trigonal Cd1 Hg5 Se3 Te3 (#156); r²SCAN; lowest optical phonon at the zone centre (negative if imaginary) 14.30 cm⁻¹
HfMn2S6 (P-3m1); r²SCAN+rVV10; largest spin moment on one atom 3.244 μB
monoclinic O8 Pb1 Si1 Sn2 (#12); HSE12s; calculated band gap 2.31 eV
monoclinic F6 S1 Sr1 (#5); GGA-PBEsol; formation energy -2.45 eV/atom
tetragonal C6 Si5 Sn1 (#115); GFN1-xTB (tight binding); hole mass (harmonic mean over directions) 0.804 m_e; shear modulus (Hill average) 122.6 GPa; Young's modulus (Hill average) 304.8 GPa; elastic constant C11 409.9 GPa; elastic constant C12 57.61 GPa
rhombohedral B2 Cd1 Ge1 O6 (#148); HSE06+BSE; refractive index at 589 nm with excitons 1.948
monoclinic calcium niobium vanadium oxide (Ca3NbVO8) (#8); r²SCAN; hole mass (harmonic mean over directions) 2.540 m_e; highest zone-centre vibration of the computed cell 913.7 cm⁻¹
B2 rhodium aluminide, (110) biaxial strain, ε = -3%; HSE03; calculated band gap 0.00 eV
BaMg2AgSi (I4mm); r²SCAN; volume 25.2 Å³/atom
tetragonal intermetallic MgY2Sc (#123); GGA-PBEsol (remark: doubtful: it relaxed to a cell whose proportions differ from the given one's by over 8%); elastic Debye temperature 243.8 K
orthorhombic intermetallic HfRhNiCu (#47), (001) biaxial strain, ε = +0.8%; PET-OMat-S (machine-learned potential) (remark: without LO-TO splitting); highest zone-center phonon 229 cm-1
tetragonal Bi1 F5 O1 Tl2 (#107), at the lattice parameters of Cs2BiOF5; HSE; mean distance to the nearest neighbour 2.223 Å; mean distance from the Tl site to its 12 nearest neighbours 3.413 Å